Formula & System & Method & Density of states N(E) averaged over approximately E$_{F}$ ± 0.2 eV [states/eV per atom] \\
\hline
hexagonal B$_{2}$Hf & +3% uniaxial strain along [11-20] & MN12-SX & 0.087 \\